Task: estimate the DFT-PBEsol result for MgZnS₂ (space group No. 156) (P = 8 GPa).
Answer: wavenumber of the lowest-lying optical phonon at the Brillouin zone centre (negative if imaginary) 55.24 cm⁻¹, average lattice thermal conductivity at 300 K 9.366 W m-1 K-1, phonon thermal conductivity κph in the plane normal to c at 300 K 10.27 W m-1 K-1, lattice thermal conductivity parallel to c (300 K) 7.563 W m-1 K-1 and average κL at 300 K (isotopically pure) 9.698 W m-1 K-1

Task: estimate the DFT (r2SCAN) result for BeZn3Se3Te (space group R3m).
Answer: εs 10

Task: estimate the MACE-MPA-0 (machine-learned potential) result for Zr₃C (space group No. 71).
Answer: cell volume per atom 19 Å^3/atom

Q: What does DFT (r2SCAN) give for chalcopyrite cadmium germanium phosphide?
A: The lattice parameter along the a axis is 5.760 Å, the cell length c is 10.83 Å, the density is 4.565 g/cm^3 and the ⟨dNN⟩ is 2.394 Å.
Measurements on it find a = 5.741, c = 10.775 Å (chalcopyrite, 298 K) and a density of 4.48 g/cm³ (chalcopyrite).

Task: estimate the vdW-DF-cx result for wurtzite CdS (space group P63mc) (+2.25% shear strain between [0001] and [1-100]).
Answer: E_strain 0.505 meV atom⁻¹ and stress in shear 0.301 GPa

Q: What does DFT-PBEsol give for ScInN2 (space group R-3m) (+0.8% biaxial strain in the (0001) plane)?
A: The calculated band gap is 1.9 eV.

Q: What does r2SCAN+SOC give for WMo2C3 (space group Cm)?
A: The electronic density of states near the Fermi level (within about 0.2 eV) is 0.183 states/eV per atom.

Q: What does DFT (r2SCAN) give for Ga₃B₄P₇ (space group No. 119) (biaxially strained by -2% in the (100) plane)?
A: The cell length c is 34.78 Å, the density is 3.818 g/cm^3, the ⟨dNN⟩ is 2.063 Å, the minimum first-shell distance around B is 2.001 Å, the d_max from B to its first coordination shell is 2.042 Å and the strain perpendicular to the (100) plane is 0.882 %.

Task: estimate the PET-OMAD-S (machine-learned potential) result for MgCd3Hg2Se6 (space group P3m1).
Answer: cell volume per atom 28 Å^3/atom

Task: estimate the vdW-DF3-opt2 result for TiNbSe₄ (space group No. 10) (biaxially strained by -2% in the (001) plane).
Answer: electronic density of states near the Fermi level (within about 0.2 eV) 0.482 states/eV per atom, E_strain 8.861 meV atom⁻¹ and half-trace of the in-plane stress tensor (compression negative) -3.331 GPa

Q: What does hybrid DFT (HSE06) give for ZrRu₃B (space group No. 221) (in the unit cell of TaRu₃B)?
A: The calculated band gap is 0.0 eV.

Q: What does DFT (LDA) give for SrMgRh₂Ge₂ (space group No. 164)?
A: The cell volume per atom is 19 Å^3/atom.

Task: estimate the PET-OMat-S (machine-learned potential) result for RuIrNiAl₃ (space group No. 156).
Answer: formation enthalpy -0.8 eV/atom

Q: What does optPBE-vdW give for Ba₄Tl₃InBi₄ (space group No. 8) (in the unit cell of Ba₄Tl₃InSb₄)?
A: The calculated Eg^dir is 0.990 eV.

Q: What does DFT (r2SCAN) give for KRuF₆ (potassium hexafluororuthenate(V)) (space group No. 149)?
A: The wavenumber of the lowest-lying optical phonon at the Brillouin zone centre (negative if imaginary) is 11.41 cm⁻¹.

Task: estimate the hybrid DFT (HSE06) result for HfTi₂B₆ (space group No. 191).
Answer: cell volume per atom 9 Å^3/atom

Task: estimate the vdW-DF3-opt2 result for KAlSi (space group No. 194).
Answer: formation enthalpy -0.1 eV/atom

Task: estimate the DFT-PBEsol result for Cu₂MgSnSSe₃ (space group No. 8) (remark: without LO-TO splitting).
Answer: highest-frequency Γ mode without LO–TO splitting 331 cm⁻¹

Task: estimate the rev-vdW-DF2 result for NbMoSe₃Te (space group No. 156).
Answer: cell volume per atom 23 Å^3/atom

Q: What does DFT-PBEsol give for LaPtGa (space group No. 194)?
A: The ρλ along the c-axis is 12.01 10⁻¹⁶ Ω m².

Q: What does SevenNet-l3i5+D3(BJ) (machine-learned potential) give for Ba3In3Ge2SbO14 (space group P321)?
A: The shear modulus (VRH average) is 13.87 GPa, the polycrystalline Young's modulus (Hill) is 39.39 GPa, the single-crystal elastic constant C11 is 102.6 GPa, the single-crystal elastic constant C12 is 73.55 GPa, the single-crystal elastic constant C13 is 60.65 GPa and the single-crystal elastic constant C33 is 151.4 GPa.

Task: estimate the DFT-PBEsol result for FrCsRhF₅ (space group No. 47).
Answer: cell volume per atom 22 Å^3/atom

Task: estimate the AM05 result for NaBaSF (space group P4/nmm) (+1.2% uniaxial strain along [001]).
Answer: calculated band gap 3.2 eV

Task: estimate the HSE12 result for GaAlBNAs2 (space group Cm).
Answer: electronic density of states near the Fermi level (within about 0.4 eV) 0.024 states/eV per atom

Task: estimate the MACE-MPA-0 (machine-learned potential) result for HfAg₂Zn (space group No. 225).
Answer: cell volume per atom 18 Å^3/atom

Q: What does vdW-DF-cx give for Li2CrOCl5 (space group Cm) (remark: doubtful: it includes the strain energy of another functional's geometry)?
A: The formation enthalpy is -1.6 eV/atom.

Q: What does DFT-PBEsol give for NaTlCdSe₂ (space group No. 12) (in the unit cell of NaTlCdTe₂)?
A: The wavenumber of the lowest-lying optical phonon at the Brillouin zone centre (negative if imaginary) is 22.29 cm⁻¹.

Q: What does hybrid DFT (HSE06) give for HfZr3Au8 (space group Immm)?
A: The cell volume per atom is 19 Å^3/atom.

Task: estimate the hybrid DFT (HSE06) result for CsCl-type MnRh (biaxially strained by +0.8% in the (110) plane).
Answer: electronic density of states near the Fermi level (within about 0.2 eV) 0.447 states/eV per atom, electron spin polarization in an energy window around EF 1.73 %, max. atomic spin moment ms 4.317 Bohr magnetons, E_strain 1.636 meV atom⁻¹ and half-trace of the in-plane stress tensor (compression negative) 2.200 GPa
Measurements on unstrained MnRh (tetragonal CuAu (L1_0) type, P4/mmm) find an ordered moment of 2.3 μB (for Mn, 77 K, neutron diffraction).

Task: estimate the hybrid DFT (HSE06) result for Cs₂Li₂Cd₂Te₃Se (space group No. 5).
Answer: calculated band gap 2.4 eV

Q: What does DFT (r2SCAN) give for ZrV₄W (space group No. 216) (P = 6 GPa)?
A: The lattice parameter along the a axis is 7.072 Å, the density is 8.994 g/cm^3, the ⟨dNN⟩ is 2.641 Å, the minimum first-shell distance around V is 2.496 Å, the d_max from V to its first coordination shell is 2.504 Å and the relative volume change is -2.891 %.

Task: estimate the PBEsol+DMFT result for IrNiCu (space group I4mm) (at 5 GPa).
Answer: largest long-lived d-shell local moment in the paramagnetic state 0.166 Bohr magnetons, instantaneous d-shell moment (maximum over sites) 1.042 Bohr magnetons and quasiparticle mass renormalization 1.272